Simulation summary

At the r2SCAN+rVV10 level, a neutral F vacancy in Mg2HgF6 (space group P-31m) (F-rich) shows a formation energy of 4.86 eV.